DFT results

r2SCAN+rVV10 predicts that a Xe atom (bonded to 2 F) of intact adsorbed XeF2 on amorphous HfO2 with 6.7 F per nm² (coverage 0.84 per nm²) (remark: one small patch, and a learned potential made the glass; the surface is metastable, as it has a lower form; at best metastable, as a reacted form is lower) has a shortest bond length Xe-F of 1.95 Å, a longest bond length Xe-F of 2.10 Å and a height above the adsorbate-free surface's top heavy atom of 0.9 Å.